Simulation summary

r²SCAN predicts that the (010) surface plane of orthorhombic ReW$_3$ (No. 71) (6.6 Å thick film) has a mean nearest-neighbour distance of 2.671 angstrom, a film thickness t from the outermost nuclear positions of 4.377 angstrom and a shortest interatomic distance of 2.608 angstrom.

r²SCAN predicts that the (100) surface plane of tetragonal GeTiO$_4$ (No. 113) (4.6 Å thick film) has a mean nearest-neighbour distance of 1.814 angstrom, a film thickness t from the outermost nuclear positions of 4.093 angstrom and a shortest interatomic distance of 1.803 angstrom.

PBE+D3(BJ) gives a sheet of SnSSe (C2/m) (2 layers) a mean nearest-neighbour distance of 2.629 angstrom, a thickness excluding van der Waals radii of 9.202 angstrom and an avg. interlayer spacing of 5.950 angstrom.

GGA-PBEsol predicts that the (11$\bar{2}$0) surface plane of rhombohedral ordered CdS$_{0.6}$Se$_{0.2}$Te$_{0.2}$ (No. 160) (6.4 Å thick film) has a mean nearest-neighbour distance of 2.525 angstrom, a film thickness t from the outermost nuclear positions of 5.139 angstrom and a shortest interatomic distance of 2.448 angstrom.

rev-vdW-DF2 predicts that a 2D sheet of rhombohedral C (No. 166) (2L) has a mean nearest-neighbour distance of 1.423 angstrom, a thickness excluding van der Waals radii of 3.529 angstrom and an avg. interlayer spacing of 3.529 angstrom.

GGA-PBEsol gives the (11$\bar{2}$0) surface plane of trigonal PtSeTe (No. 156) (9.8 Å thick film) a mean nearest-neighbour distance of 2.499 angstrom, a film thickness t from the outermost nuclear positions of 7.554 angstrom and a shortest interatomic distance of 2.419 angstrom.

GGA-PBE predicts that the (001) surface plane of baddeleyite-type TaNO (10.3 Å thick film) has a mean nearest-neighbour distance of 1.979 angstrom, a film thickness t from the outermost nuclear positions of 9.939 angstrom and a shortest interatomic distance of 1.920 angstrom.

GGA-PBE predicts that the (001) surface plane of LaIrSi-type PtBaAs (6.8 Å thick film) has a mean nearest-neighbour distance of 2.694 angstrom, a film thickness t from the outermost nuclear positions of 5.987 angstrom and a shortest interatomic distance of 2.417 angstrom.

GGA-PBEsol predicts that the (100) surface plane of orthorhombic PtTiSi$_2$ (No. 31) (6.0 Å thick film) has a mean nearest-neighbour distance of 2.492 angstrom, a film thickness t from the outermost nuclear positions of 4.292 angstrom and a shortest interatomic distance of 2.421 angstrom.

GGA-PBEsol gives the (11$\bar{2}$0) surface plane of rhombohedral ordered Cd$_{0.5}$Zn$_{0.5}$S$_{0.5}$Se$_{0.5}$ (No. 160) (6.1 Å thick film) a mean nearest-neighbour distance of 2.354 angstrom, a film thickness t from the outermost nuclear positions of 4.377 angstrom and a shortest interatomic distance of 2.246 angstrom.

PBE+D3(BJ) gives a 2D sheet of monoclinic ordered W$_{0.75}$Mo$_{0.25}$S$_{0.25}$Te$_{1.75}$ (No. 6) (2L) a mean nearest-neighbour distance of 2.678 angstrom, a thickness excluding van der Waals radii of 24.01 angstrom and an avg. interlayer spacing of 13.41 angstrom.

rev-vdW-DF2 gives a 2D sheet of trigonal MnI$_2$ (No. 164) (1 monolayer) (remark: not the ground state) a mean nearest-neighbour distance of 2.890 angstrom, a thickness excluding van der Waals radii of 3.320 angstrom and a lattice parameter a of 4.098 angstrom.

GGA-PBEsol gives a (001) film of HfPdSi (about 11 Å thick, with Pb for the outermost Si) a mean nearest-neighbour distance of 2.564 angstrom, a thickness excluding van der Waals radii of 10.87 angstrom and a minimum distance d$_{min}$ from a substitution site to any atom in the rest of the slab of 2.728 angstrom.

GGA-PBE gives the (11$\bar{2}$0) surface plane of rhombohedral VMnN$_2$ (No. 166) (4.3 Å thick film) a mean nearest-neighbour distance of 1.980 angstrom, a film thickness t from the outermost nuclear positions of 2.865 angstrom and a shortest interatomic distance of 1.908 angstrom.

GGA-PBE predicts that the (11$\bar{2}$0) surface plane of hexagonal TaHfN$_2$ (No. 187) (6.1 Å thick film) has a mean nearest-neighbour distance of 2.095 angstrom, a film thickness t from the outermost nuclear positions of 4.519 angstrom and a shortest interatomic distance of 2.003 angstrom.

GGA-PBEsol predicts that the (010) surface plane of orthorhombic Sc$_2$YN$_3$ (No. 71) (6.9 Å thick film) has a mean nearest-neighbour distance of 2.238 angstrom, a film thickness t from the outermost nuclear positions of 4.625 angstrom and a shortest interatomic distance of 2.205 angstrom.

GGA-PBE predicts that the (11$\bar{2}$0) surface plane of trigonal ordered Sc$_{0.5}$Ga$_{0.5}$N (No. 156) (6.8 Å thick film) has a mean nearest-neighbour distance of 1.945 angstrom, a film thickness t from the outermost nuclear positions of 5.261 angstrom and a shortest interatomic distance of 1.875 angstrom.

GGA-PBEsol gives the (11-20) surface of Ga2Al3P2As3 (R3m) (7.9 Å film) a mean nearest-neighbour distance of 2.386 angstrom, a film thickness t from the outermost nuclear positions of 6.598 angstrom and a shortest interatomic distance of 2.325 angstrom.

GGA-PBE predicts that the (100) surface plane of monoclinic Pb$_6$S$_3$SeTe$_2$ (No. 12) (6.6 Å thick film) has a mean nearest-neighbour distance of 2.828 angstrom, a film thickness t from the outermost nuclear positions of 5.022 angstrom and a shortest interatomic distance of 2.564 angstrom.

PBE+D3(BJ) predicts that a sheet of InGaSe2 (P63mc) (2 layers) has a mean nearest-neighbour distance of 2.571 angstrom, a thickness excluding van der Waals radii of 13.33 angstrom and an avg. interlayer spacing of 8.211 angstrom.

GGA-PBEsol gives the (11$\bar{2}$0) surface plane of hexagonal Al$_2$La$_2$I (No. 194) (8.7 Å thick film) a mean nearest-neighbour distance of 2.953 angstrom, a film thickness t from the outermost nuclear positions of 6.817 angstrom and a shortest interatomic distance of 2.546 angstrom.

GGA-PBE gives the (11-20) surface of NiAs-type PtSb (P63/mmc) (6.3 Å film) a mean nearest-neighbour distance of 2.688 angstrom, a film thickness t from the outermost nuclear positions of 4.263 angstrom and a shortest interatomic distance of 2.646 angstrom.

GGA-PBEsol gives the (001) surface plane of monoclinic ZnSiO$_3$ (No. 12) (11.0 Å thick film) a mean nearest-neighbour distance of 1.770 angstrom, a film thickness t from the outermost nuclear positions of 9.736 angstrom and a shortest interatomic distance of 1.681 angstrom.

GGA-PBE predicts that the (110) surface of Mg2SO (P4/mmm) (19.4 Å film) has a mean nearest-neighbour distance of 2.239 angstrom, a film thickness t from the outermost nuclear positions of 18.22 angstrom and a shortest interatomic distance of 2.023 angstrom.